With DFT (r2SCAN), we obtain for an O atom (bonded to 2 In and 1 Zn; 2.66 Å from the defect) at interstitial H (charge -1; as H on metal; nearest metals Ga at 1.6 Å, Ga at 1.9 Å, Zn at 3.1 Å, In at 3.1 Å and Ga at 3.4 Å) in amorphous indium gallium zinc oxide with an atomic ratio of In:Ga:Zn = 2:1:2 (remark: such values missed their lab check; a learned potential made the glass; usually not the lowest form at this charge; includes a lasting rearrangement of the glass) a quadrupole coupling C_Q of ¹⁷O of 2.48 MHz and a field-gradient asymmetry η of 0.79.
With DFT (LDA), we obtain for P42/nmc-phase Hf0.75Zr0.25O2 whose cation sites are 12.5% Gd and whose O sites are 3.12% vacant, the vacancies compensating the dopant (stress-free, one quasi-random Hf21Zr7Gd4O62 cell) (remark: not checked against measurements; nearer to cubic than to tetragonal) a shortest edge of the pseudocubic cell of 5.061 Å, a middle edge of the pseudocubic cell of 5.064 Å and a longest edge of the pseudocubic cell of 5.080 Å.
With optB88-vdW//rev-vdW-DF2, we obtain for SiH3N(CH3)2* → N(CH3)2* + SiH3* on TaSi2(10-12) with Si termination and a CH3O precoverage of 7.9 per nm² (1.53 nm² cell) (remark: the same calculation in rev-vdW-DF2 missed its lab check on clean surfaces' barriers; the layer has a lower arrangement that the search missed; the surface itself rearranges; counts from the reactant's rearranged layer; the top may be too high, as its layer is in a higher form than the reactant's; the search may have missed a lower arrangement of the layer; may include a further rebuilding of the surface; only an estimate, as no saddle converged) an energy of the transition state relative to the gas-phase reactant of 1.13 eV.
Calculations on the band of the symmetric Hf-N stretch of N bonded to two C and Hf (mixed with the rock of CH3 bonded to N; symmetric N-C stretch of CH3 bonded to N; one mode per cell) at the reacting site after the step O-H* + Hf(NMe2)4 → O-Hf(NMe2)3* + HNMe2 on (10-10) surface of AlN with one OH group bonded to each outermost aluminum and one hydrogen atom to each outermost nitrogen (0.9 nm² cell) with rev-vdW-DF2 (remark: the product may have lower forms) yield a harmonic wavenumber of 514 cm-1.
With ωB97X-D3(BJ), we obtain for the protolytic cleavage of a ligand from IrCl(CO)3 by (CH3)2NNH2 yielding Ir(CH3N(CH3)NH)(CO)3 and HCl in the gas phase a reaction entropy at 298 K and 1 bar of -30.2 J/(mol K) and a zero-point contribution to the reaction enthalpy of -13.0 kJ/mol.
With HSE06 (relaxed in HSE06) + transition-state theory with r2SCAN prefactors, we obtain for a single H trapped at an O vacancy in amorphous Sn–Zn–O with an Sn:Zn cation ratio of 2:1 (mean over sites) (remark: a learned potential made the glass; not checked against measurements) a log10 of the lowest-barrier hop's rate per second (charge +1, H moves among the metals, at 100 °C) of -13.0, a log10 of the lowest-barrier hop's rate per second (charge +1, H moves among the metals, at 250 °C) of -5.6 and a log10 of the lowest-barrier hop's rate per second (charge +1, H moves among the metals, at 400 °C) of -1.5.
With r2SCAN+rVV10, we obtain for the reaction O-Zr(MeCp)2(OMe)* + O3 → O-Zr(MeCp)(OMe)(MeCpO3)* (oxidant's insertion; following O-H* + Zr(MeCp)2Me(OMe) → O-Zr(MeCp)2(OMe)* + CH4; the grafted Zr is bonded to one O of the surface) on hydroxylated α-cristobalite SiO2(101) with 4.9 single silanols per nm² (1.63 nm² cell) (remark: not checked against measurements; one determinant describes ozone poorly) an activation barrier (from the adsorbed state) of 0.08 eV, a transition-state energy (relative to the separated reactants) of -0.60 eV, a reverse barrier of 0.45 eV and an overall barrier (largest rise from any state to a later one) of 0.08 eV.
With hybrid DFT (HSE06), we obtain for O in an interstitial position neighboring an Al substitutional in c-Si (net spin 0 μB at charge +1 and 1 μB at charge 0) (remark: one charge is never the lowest (negative U); one vibration describes it poorly; from an extrapolated curve; such barriers missed their lab check, and real ones can be far lower) a classical capture barrier from the configuration-coordinate curves (electron capture at charge +1) of 0.01 eV, a Marcus capture barrier (electron capture at charge +1) of 0.00 eV and a Marcus capture barrier (hole capture at charge 0) of 0.07 eV.
With PBEsol on HSE06 geometries, we obtain for Mg replacing Al neighboring Ge replacing Al in alpha-Al2O3 (charge -1, spin 1/2, about C3 symmetry) (remark: this charge is never the stable one) a net spin on all the Al atoms of 0.03 electrons, a net spin on all the Ge atoms of 0.37 electrons, a net spin on all the Mg atoms of 0.00 electrons and a net spin on all the O atoms of 0.60 electrons.
Calculations on an H on metal at interstitial H (charge -1) in amorphous gallium zinc oxide with an atomic Ga:Zn ratio of 1:1 with LAK on r2SCAN geometries (remark: such values missed their lab check, which had only other elements; a learned potential made the glass; some sites aren't minima in HSE06; some sites include a lasting rearrangement of the glass; most sites probably have a lower form) yield a size of the quadrupole coupling C_Q of ²H (mean over 34 sites) of 0.066 MHz, a size of the quadrupole coupling C_Q of ²H (lowest of 34 sites) of 0.035 MHz, a size of the quadrupole coupling C_Q of ²H (highest of 34 sites) of 0.096 MHz, a scatter (1σ) of the size of the quadrupole coupling C_Q of ²H (over 34 sites) of 0.018 MHz, a size of the quadrupole coupling C_Q of ²H (mean over the 3 sites where it's bonded to 1 Ga) of 0.077 MHz and a size of the quadrupole coupling C_Q of ²H (mean over the 9 sites where it's bonded to 1 Ga and 1 Zn) of 0.071 MHz.
Calculations on a C atom (bonded to 3 H and S) of intact adsorbed MeSH on pristine (-111) facet of m-HfO2 (coverage 0.76 per nm²) with PBEsol ΔSCF on r2SCAN+rVV10 geometries (remark: its lab check passed, but had no case like this; at best metastable, as a reacted form is lower) yield a core-level C 1s binding energy (from the vacuum level of the adsorbate-free surface, calibrated to one measured line) of 290.87 eV.
Calculations on a self-supporting film (orientation (112), thickness 2.28 nm) of Al3Ti [I4/mmm, no. 139] (D022 structure, 10 atomic layers, 300 K, current along [1-10]) with DFT (r2SCAN) (remark: not checked against measurements; magnetic here, unlike the bulk, perhaps spuriously; functionals differ widely on its moments) yield a ballistic conductance per width (Fermi level shifted by -0.2 eV) of 9.83 G₀/nm, a ballistic conductance per width (Fermi level shifted by -0.1 eV) of 9.77 G₀/nm, a ballistic conductance per width (Fermi level shifted by +0.1 eV) of 7.93 G₀/nm and a ballistic conductance per width (Fermi level shifted by +0.2 eV) of 7.74 G₀/nm.